Computed values

Q: What does LC-ωPBE-D3(BJ)/SMD//B3LYP-D4 give for the aqueous cleavage of the Si-Cl bond of Si(SiH3)3-Cl (a cluster model of silicon after a halogen's etch) by OH⁻ (2 further explicit waters, etchant at 1 mol/L, direct path with no adduct) (remark: this method missed its lab check; rough, as its top isn't a saddle)?
A: The Gibbs free energy of activation ΔG‡ at 25 °C for the greatest climb from the reactants or any previously reached minimum is 36.9 kJ mol⁻¹ and the common logarithm of the transition-state theory (TST) rate per bond per second in 1 molar etchant at 25 °C is 6.3.

Q: What does r2SCAN ΔSCF on HSE06 geometries give for an O atom (bonded to 1 Zn at 2.02 Å, 1 Ga at 2.13 Å and 2 In at 2.14 to 2.25 Å; 5.0 Å from the defect's centre; 2.4 Å into the amorphous InGa3Zn2O8 from the interface) at an O vacancy (charge 0; 2.0 Å into the amorphous HfO2 from the interface) in a stack of amorphous HfO2 on amorphous InGa3Zn2O8 (remark: atoms' shifts narrowly missed their lab check; one small model of the interface; this charge may be bound only by the small cell)?
A: The EB(O 1s, with defect) − EB(O 1s, same atom without defect) is -0.11 eV.